Simulation summary

Compound; Symmetry; Method; Calculated Eg [eV]
trigonal Sn2NiF6; #147; HSE; 4.58